DFT results

Crystal; System; Method; Remark; Result
a-SiO2 with an OH site density of 4.1 sites/nm²; "reaction Ru(cymene)(chd) → Ru(cymene)* + chd (with further changes of bonds; Ru(cymene)(chd) = (1,3-cyclohexadiene)(p-cymene)ruthenium), 1.45 nm² supercell"; ωB97M-V//r2SCAN+rVV10; "r2SCAN+rVV10 missed its lab check on barriers; a lower path may exist; one patch of a glass that a learned potential made; other bonds change too; the products lie above the transition state; the saddle may be that of another motion; the slab has a lower form"; "ΔE‡ (from the adsorbed state) 2.05 eV; energy of the transition state with respect to the separated reactants 0.64 eV"
Si(100)-(2×1) with H-Si-Si-H surface dimers (one H per dimer atom); reaction Si-H* + butanal → Si-(butanal·H)*, 1.18 nm² supercell; r2SCAN+rVV10; this method missed its lab check on barriers; "ΔE‡ (from the adsorbed state) 1.09 eV; energy of the transition state with respect to the separated reactants 0.75 eV"
(111)-oriented germanium in which every top surface atom carries one Cl atom; etch step (*Ge)3GeCl + H2O(g) + H2O(g) → (*Ge)3Ge(OH) + HCl(g) + H2O(g) (H2O replacing Cl, with a second H2O as the proton's relay), 1.25 nm² surface cell; HSE06-D3(BJ)//r2SCAN+rVV10; "r2SCAN+rVV10 missed its lab check on barriers; a lower path may exist"; "intrinsic activation barrier (referenced to the adsorbed reactants) 0.92 eV; energy of the transition state with respect to the infinitely separated reactants 0.48 eV; activation energy of the reverse reaction starting from the adsorbed products 0.53 eV; ΔE_overall (maximum of later-state minus earlier-state energy, incl. desorption) 1.06 eV"
amorphous MoO3, OH coverage 4.1 nm⁻² (native MoOx model); reaction HfCp2Me2 → Hf(C5H5)2Me* + Me* (HfCp2Me2 = bis(cyclopentadienyl)dimethylhafnium), 1.46 nm² supercell; optB88-vdW//r2SCAN+rVV10; "r2SCAN+rVV10 missed its lab check on barriers; from a constrained structure, not a true saddle; one patch of a glass that a learned potential made"; "ΔE‡ (from the adsorbed state) 0.75 eV; energy of the transition state with respect to the separated reactants -0.28 eV"